crystal  symmetry  system  method  remark  critical engineering shear strain at the stress peak [%]
BN  P63/mmc  layered hexagonal structure, in shear on (0001) along [2-1-10], other stresses relaxed  r²SCAN+rVV10  not checked against measurements  10.5
TiN  #225  under (111)[11-2] shear, all other stress components relaxed  r²SCAN  not checked against measurements; in r2SCAN an instability sets in before the peak  45.5